Calculated properties

Y3Si [Pnma, #62], neutral missing yttrium atom (v_{Y}) (3-fold site), 32-atom host supercell, Y-rich regime | r2SCAN | defect formation energy: 2.2 eV
ZrTa2AlC2 [P63/mmc, #194], neutral oxygen interstitial defect (O_{i}), 48-atom supercell, referenced to the pure elements | PBEsol | defect formation energy: -3.7 eV